Calculated properties

## amorphous InGaZnO4, In atom (with a share of the trapped electrons; neighbours O at 2.16, 2.16, 2.21 and 2.28 Å; nearest metal In at 3.07 Å; 2.03 Å from the defect) at an O vacancy (charge 0; the missing O was bonded to 3 In and 1 Ga; nearest metals In at 1.8 Å, In at 2.0 Å, In at 2.2 Å, Ga at 2.4 Å and Ga at 3.3 Å)
DFT-r2SCAN results
remark: a learned potential made the glass
excess s-electron population in the atomic sphere over that of the same atom in the absence of the defect: 0.11